First-principles data

1. gas-phase bond fission of NbF4 yielding NbF3 + F: CCSD(T)//ωB97X-D3(BJ) (remark: not checked against measurements; a ground state's spin is unsure) bond dissociation energy D_0 5.71 eV